Computed values

At the BEEF-vdW level, K$_2$LaNb$_5$O$_{15}$ (space group P4/mbm, #127) ((001) biaxial strain, ε = -1.2%) shows a mean atomic volume of 13.7 Å³/atom.

At the PBEsol level, InAlS3 (space group R3c) (-1% biaxial strain in the (0001) plane) shows a mean atomic volume of 19.0 Å³/atom.